Zr2AlN (P63/mmc)
functional: r²SCAN+rVV10
net magnetization: 0.00 Bohr magnetons per atom

monoclinic Ca2AlSbO6 (P21/c)
functional: r²SCAN+rVV10
crystal density: 4.93 g cm⁻³
formation energy ΔEcp relative to the most competing phases: -23 meV per atom
energy of cohesion: 5.68 eV/atom

orthorhombic perovskite KCaF3
functional: r²SCAN+U, scaled to measurement
photoluminescence (PL) emission energy of divalent manganese from r2SCAN with a Hubbard U correction: 2.14 eV

tetragonal Sr2NiRuO6 (I4/m)
functional: r2SCAN
crystal density: 6.05 g cm⁻³
formation energy ΔEcp relative to the most competing phases: 43 meV per atom
energy of cohesion: 5.17 eV/atom
total DOS at the Fermi energy: 0.56 per eV per atom